Simulation summary

Within r2SCAN, the V_N + 2F defect close to the Al2SiO5/GaN(0001) interface (Ga-face GaN(0001)/Al2SiO5, interface no. 1, 1.5 Å on the GaN side) (remark: one site in one model; the defect moves or rebonds away from this site; includes a wider rearrangement of the stack; not checked against measurements) is found to have a binding energy (positive if bound) relative to 2 separate atoms of interstitial F 5.1 Å into the GaN (Fermi level at the VBM of GaN) of 6.17 eV and a binding energy (positive if bound) relative to 2 separate atoms of interstitial F 5.1 Å into the GaN (Fermi level at mid-gap of GaN) of 6.17 eV.